| Formula | System | Theory | Remark | Result |
|---|---|---|---|---|
| gaseous W(OSi(CH3)(OSiH3)2)F5 | - | ωB97X-D3(BJ) | - | dipole moment μ 3.74 D |
| gaseous SiH(OEt)2 | name: diethoxohydridosilicon | ωB97M-V without VV10//ωB97X-D3(BJ) | - | μ 1.42 D |
| gaseous AlCl3(thf) | name: trichloro(tetrahydrofuran)aluminium | ωB97M-V without VV10//ωB97X-D3(BJ) | - | μ 7.42 D |
| gaseous SiH2(nBu) | name: butyldihydridosilicon | ωB97M-V without VV10//ωB97X-D3(BJ) | - | μ 1.07 D |
| gaseous Sc(MeCp)3 | - | PBE0-D3(BJ) | - | dipole moment 0.82 D; HOMO level -5.19 eV; calculated ΔE<sub>HOMO</sub>-LUMO 3.87 eV; vibrational zero-point energy 881.1 kJ/mol; standard molar entropy at 298 K 575 J/(mol K); harmonic ν̃ of the most intense IR band 798 cm-1 |
| gaseous CHI3 | - | PBE0-D3(BJ) | - | dipole moment 0.58 D; HOMO level -7.26 eV; calculated ΔE<sub>HOMO</sub>-LUMO 4.54 eV; vibrational zero-point energy 44.3 kJ/mol; standard molar entropy at 298 K 354 J/(mol K); harmonic ν̃ of the most intense IR band 606 cm-1 |
| gaseous VO(NEt2)3 | - | PBE0-D3(BJ) | - | dipole moment 2.75 D; HOMO level -5.65 eV; calculated ΔE<sub>HOMO</sub>-LUMO 4.71 eV; vibrational zero-point energy 1105.8 kJ/mol; standard molar entropy at 298 K 669 J/(mol K); harmonic ν̃ of the most intense IR band 1091 cm-1 |
| gaseous MoO(OH)Br2Cl | - | ωB97X-D3(BJ) | - | dipole moment μ 1.99 D |
| molybdenum–barium neutral-atom pair in isolation | lowest electronic state found, positive if the Ba end is positive | scalar-relativistic r2SCAN | - | dipole moment at R = 1.4 Å 0.52 D; dipole moment at R = 1.5 Å 0.39 D; dipole moment at R = 1.6 Å 0.58 D; dipole moment at R = 1.8 Å 1.35 D; dipole moment at R = 2 Å 2.50 D; dipole moment at R = 2.2 Å 5.28 D |
| gaseous Ti(SiH3)4 | - | PBE0-D3(BJ) | a species has a lower, rearranged form | dipole moment 0.01 D; HOMO level -7.31 eV; calculated ΔE<sub>HOMO</sub>-LUMO 4.07 eV; vibrational zero-point energy 242.8 kJ/mol; standard molar entropy at 298 K 514 J/(mol K); harmonic ν̃ of the most intense IR band 795 cm-1 |
| gaseous [BMe2(NEtMe)]2 | - | PBE0-D3(BJ) | - | dipole moment 0.64 D; HOMO level -7.13 eV; calculated ΔE<sub>HOMO</sub>-LUMO 6.89 eV; vibrational zero-point energy 1016.0 kJ/mol; standard molar entropy at 298 K 530 J/(mol K); harmonic ν̃ of the most intense IR band 1037 cm-1 |
| gaseous Si(NHMe)(NMe2)3 | - | PBE0-D3(BJ) | - | dipole moment 0.45 D; HOMO level -5.87 eV; calculated ΔE<sub>HOMO</sub>-LUMO 5.62 eV; vibrational zero-point energy 798.2 kJ/mol; standard molar entropy at 298 K 554 J/(mol K); harmonic ν̃ of the most intense IR band 2968 cm-1 |
| gaseous GeHI2 | name: diiodogermyl radical | ωB97M-V without VV10//ωB97X-D3(BJ) | - | μ 1.12 D |
| gaseous NBr2 | name: nitrogen dibromide | ωB97M-V without VV10//ωB97X-D3(BJ) | - | μ 0.94 D |
| gaseous MoO2(iPr-amd)2 | iPr-amd: N,N'-diisopropylacetamidinato | PBE0-D3(BJ) | - | dipole moment 4.62 D; HOMO level -5.95 eV; calculated ΔE<sub>HOMO</sub>-LUMO 4.56 eV; vibrational zero-point energy 1304.1 kJ/mol; standard molar entropy at 298 K 768 J/(mol K); harmonic ν̃ of the most intense IR band 1658 cm-1 |
| an isolated pair of neutral Al and Zn atoms | lowest electronic state found, positive if the Zn end is positive | scalar-relativistic r2SCAN | - | dipole moment at R = 1.8 Å 0.57 D; dipole moment at R = 2 Å 0.60 D; dipole moment at R = 2.2 Å 0.58 D; dipole moment at R = 2.4 Å 0.54 D |